First-principles data

| formula | space group | method | energy of formation [eV/atom] |
|---|---|---|---|
| TlSe-type TlInSe2 | - | r²SCAN+rVV10 | -0.67 |
| magnesium tin boride Mg4SnB2 | Cm | DFT-r2SCAN | -0.14 |